InGa6N4Sb3 (Cm) / PBEsol / volume: 18.0 Å³/atom
Au3AsTe4 (I-42m), +0.75% biaxial strain in the (001) plane / HSE06 / volume: 30.6 Å³/atom